Within r²SCAN+rVV10, tetragonal GdOBr (P4/nmm) is found to have a B/G of 1.35, a longitudinal elastic wave velocity (vl) of 3.40 km s⁻¹, a shear wave velocity of 2.08 km s⁻¹, an average sound velocity of 2.30 km s⁻¹, a T_Debye of 250 K and a κ_min of 0.56 W/(m K).

Within r²SCAN, monoclinic Mg-Au-In compound MgAu₂In (P2/m) is found to have a width of the hyperbolic region of 0.00 eV and a mean imaginary dielectric constant ε₂ due to interband transitions at wavelengths of 800 to 2500 nm of 47.

Within r²SCAN+rVV10, Sn6As5 (C2/m) is found to have a position of the reflectivity dip of 740 nm and a reflectance at the local minimum of the reflection spectrum of 68 %.

Within r²SCAN, tetragonal La-Ag-In-Ga compound La₂Ag₃InGa₄ (P4̄m2) is found to have an EFG Vzz (La) of 6.36 ×10²¹ V/m², an EFG asymmetry (La) of 0.44, a magnitude of e²qQ/h at the La site of 31.7 MHz, a highest La NQR frequency of 6.66 MHz, an EFG Vzz (In) of -7.01 ×10²¹ V/m² and an EFG asymmetry (In) of 0.00.

tetragonal Sc-Mg-In compound Sc₆MgIn (P4/mmm) was studied in r²SCAN, where its L* value equals 76, its CIELAB red-green coordinate a* equals 7, its color parameter b* equals 12 and its colour coordinate C* (CIELAB) equals 13.

Within r²SCAN, Y3AuZn (Cmcm) is found to have an EFG Vzz (Zn) of -1.57 ×10²¹ V/m², an EFG asymmetry (Zn) of 0.14, a magnitude of e²qQ/h at the Zn site of 4.62 MHz and a highest Zn NQR frequency of 1.38 MHz.

Within r²SCAN+rVV10, monoclinic ErBr₃ (erbium bromide) (C2/m) is found to have an in-plane electron effective mass of 0.89 mₑ, a density-of-states mass of conduction electrons of 1.2 mₑ, an effective density of states in the conduction band at room temperature of 3.4e+19 per cm³, a ΔE to next CB of 0.21 eV, a hole mass of 1.7 mₑ and a hole effective mass parallel to the layers of 4.2 mₑ.

Within r²SCAN, hexagonal NbReSi (niobium rhenium silicide) (P6̄2m) is found to have a position of the reflectivity dip of 740 nm and a reflectance at the local minimum of the reflection spectrum of 46 %.

rhombohedral HfHSeI (R3m) was studied in r²SCAN+rVV10, where its density-of-states mass of conduction electrons equals 4.3 mₑ, its effective density of states in the conduction band at room temperature equals 2.3e+20 per cm³, its ΔE to next CB equals 0.53 eV, its hole mass equals 0.88 mₑ, its mh* (DOS) equals 2.7 mₑ and its valence band effective density of states Nv at room temperature equals 1.1e+20 per cm³.

Within r²SCAN+rVV10, YAlC (Cmcm) is found to have a position of the reflectivity dip of 490 nm and a reflectance at the local minimum of the reflection spectrum of 39 %.

monoclinic Bi₂MgVO₆ (bismuth magnesium vanadium oxide) (P2₁/c) was studied in r²SCAN+U, where its μ_0M_s equals 0.096 T.

monoclinic Sr₂LaPtO₆ (strontium lanthanum platinum oxide) (P2₁/c) was studied in r²SCAN, where its formation energy equals -2.39 eV atom⁻¹.